According to GGA-PBEsol, a neutral Pt monovacancy (V_Pt) (4-fold site) in Y₂Pt₃CuGe₄ in P4̄m2, #115 (30-atom supercell, elemental reference states) has an energy of formation of 1.92 eV.
According to DFT-LDA, a neutral Au-on-Zr antisite (Au_Zr) in Zr₃PtNiAuZn₃ in P3, #143 (simulation box of 27 atoms) has a near-Fermi-level density of states (DOS, window half-width ≈ 0.4 eV) of 0.614 states/eV per atom.
According to r²SCAN, Co incorporated on the Fe sublattice (Co_Fe) in Nb₂Fe in I4/mcm, #140 (1/8 substitution) has a near-Fermi-level density of states (DOS, window half-width ≈ 0.4 eV) of 1.065 states/eV per atom.
According to HISS+SOC, a (100)-oriented IrBiSb surface in P2₁/c, #14 (film 18.3 angstroms in thickness) (remark: doubtful: it includes the strain energy of another functional's geometry) has an E_surf of 0.93 J m-2.
At the r²SCAN level, a (001)-oriented IrPd₈ surface in I4/mmm, #139 (film 7.7 angstroms in thickness) shows a mean nearest-neighbour (NN) spacing of 2.661 Å, a slab thickness between the outermost nuclei of 5.885 Å and a min. internuclear distance of 2.625 Å.
According to r²SCAN+D3(BJ), In incorporated on the Te sublattice (In_Te) in SnTeS₄ in Pmn2₁, #31 (1/4 substitution) has an energy of substitution of -1.77 eV.
At the HSE level, a (100)-oriented Sc₂In₃GaN₆ surface in C2/m, #12 (film 9.6 angstroms in thickness) shows a calculated minimum vertical band gap of 0.348 eV.
At the r²SCAN level, a neutral Ni monovacancy (V_Ni) (next to 10 Co, 1 Ni and 1 Pd) in Co₁₁Pd₃Ni₂ in Pm, #6 (simulation box of 32 atoms) shows a mean outward relaxation of the nearest neighbours around the defect of -0.030 Å and a largest displacement magnitude among host-lattice atoms of 0.131 Å.
At the SevenNet-l3i5 (machine-learned potential) level, NbIr₄Al₅ in P4/mmm, #123 shows a formation energy of -0.81 eV atom⁻¹.
At the rMS-RPBEl level, Zr₂FeIn in P4/mmm, #123 (remark: doubtful: it includes the strain energy of another functional's geometry) shows a formation energy of -0.27 eV atom⁻¹.
According to HSE12s+SOC, a (001)-oriented InSn₃Bi surface in P2₁/m, #11 (film 8.7 angstroms in thickness) has a calculated bandgap energy of 0.00 eV.
According to r²SCAN+rVV10, Cr₃Pt₂Au₃ in Cmmm, #65 (remark: not the ground state) has an atomic volume of 15.8 Å3/atom.